According to DFT-HSE06, a substitutional Bi impurity at the Sb site in hexagonal Sc4C2SbP (P-6m2) (1 in 4) has an electronic density of states near the Fermi level (within about 0.4 eV) of 0.170 states/eV per atom.
According to DFT (LDA), a substitutional Hf impurity at the Sc site in hexagonal ScCu2Al3 (P6/mmm) (25% Hf) (remark: doubtful: the k-mesh, or the interpolation on it, may be too coarse) has an electronic density of states near the Fermi level (within about 0.4 eV) of 0.331 states/eV per atom.